DFT results

Q: What does r²SCAN shifted to the HSE06 gap give for GaSc₃K₄O₈ (R3̄m, rhombohedral)?
A: The ordinary refractive index at 589 nm is 1.92 and the refractive index at 589 nm for light polarized along c is 1.83.

Task: estimate the r²SCAN+rVV10 shifted to the HSE06 gap result for CsTlPbBr6 (P312).
Answer: ordinary refractive index at 589 nm 2.05 and refractive index at 589 nm for light polarized along c 2.00

Q: What does r²SCAN+rVV10 shifted to the HSE06 gap give for K₂Fr₃H₅ (C2/m, monoclinic)?
A: The real part of the refractive index at 589 nm with the electric field 59° off the a axis is 1.82, the b-axis refractive index at 589 nm is 1.83 and the n(589 nm) at 29° from c is 1.83.

Task: estimate the r²SCAN+rVV10 shifted to the HSE06 gap result for AgSrSbTe₃ (P2₁/m, monoclinic).
Answer: index of refraction for 589 nm light polarized perpendicular to the bc-plane 4.40, b-axis refractive index at 589 nm 4.70 and refractive index at 589 nm for light polarized along c 4.92